triclinic ZrTiSSe<sub>3</sub> (P1) by optPBE-vdW => theoretical band gap 0.00 eV
monoclinic Ti<sub>5</sub>Se<sub>8</sub> (C2/m), Se-site S (site 3 of 3), site fraction 1/16 by r2SCAN+SOC (remark: doubtful: it includes the strain energy of another functional's geometry) => substitution energy E<sub>sub</sub> -0.43 eV
rhombohedral BaTi<sub>4</sub>S<sub>8</sub> (R-3m) by r²SCAN => lattice parameter a 6.886 Å, unit cell dimension c 22.85 Å
Li2AgBiCl6 (R3), Si substituting for Bi, 1 in 4 by r2SCAN+rVV10 => total magnetization of the cell 1 Bohr magnetons, max. atomic spin moment m<sub>s</sub> 0.356 Bohr magnetons
monoclinic VSn<sub>3</sub>S<sub>6</sub>Se<sub>2</sub> (Cm), neutral Cu at an interstitial site, 24-atom supercell, referenced to the pure elements by HSE (remark: doubtful: it includes the strain energy of another functional's geometry) => ΔE<sub>f</sub> -1.48 eV
CdTiN2 (Pna21) by HSE => ΔH<sub>f</sub> -0.80 eV atom⁻¹
(1 0 0) orthorhombic Li<sub>4</sub>CuNCl<sub>2</sub> surface (Immm), 3.6 Å thick film by MACE-MPA-0+D3(BJ) (machine-learned potential) => surface energy σ 1.00 J/m^2
ScNi2In (Fm-3m), Nb substituting for Sc, 12.5% Nb by GGA-PBEsol => density of states within about 0.4 eV of the Fermi energy 0.684 states/eV per atom
trigonal Nb<sub>2</sub>C (niobium subcarbide) (P-3m1), Nb-site Ga, site fraction 1/18 by r²SCAN => density of states within about 0.4 eV of the Fermi energy 0.392 states/eV per atom
trigonal HfTaNb (P3m1), Nb-site vanadium, site fraction 1/9 by HSE => density of states within about 0.4 eV of the Fermi energy 0.978 states/eV per atom
monoclinic Zr<sub>2</sub>Se<sub>3</sub>Te (C2/m), isolated sheet, 2 layers thick by HSE06+D3 => mean nearest-neighbor separation 2.706 Å, distance between the outermost atomic planes 10.29 Å, average layer spacing d<sub>avg</sub> 6.561 Å
HfVS<sub>2</sub>Se<sub>2</sub>, neutral missing Hf atom in a sheet, 36-atom supercell, referenced to the pure elements by SevenNet-0 (machine-learned potential) => ΔE<sub>f</sub> 5.07 eV
tetragonal Ag<sub>7</sub>Cu<sub>3</sub> (P4mm) by GGA-PBEsol => B<sub>0</sub> 130 GPa
monoclinic RbK3Te2Br8I4 (Pm) by HSE => volume per atom 39.9 Å³/atom
tetragonal Li4RbK3Te4 (I4mm) by AK13 (remark: doubtful) => hole conductivity effective mass (directional harmonic mean) 1.302 m₀
tetragonal GdMn<sub>2</sub>Si<sub>2</sub> (I4/mmm) by PET-OMat-S (machine-learned potential) => ΔH<sub>f</sub> -0.62 eV atom⁻¹